Simulation summary

(001)-oriented polar orthorhombic Hf0.5Zr0.5O2 film (space group Pca2_1) between two short-circuited RuAl(110) electrodes, 8 cation planes thick, ordered alloy, CsCl-type RuAl strained to fit the film, abrupt single-domain model, polarization counted from cubic fluorite, with 1/2 O removed for each outermost cation at its top interface, polarized away from the top interface / r2SCAN+rVV10 (remark: not checked against measurements; includes any change in the interface's reconstruction) / energy relative to the stoichiometric interface (O2 reference at 0 K, uncorrected) 3.91 eV per O removed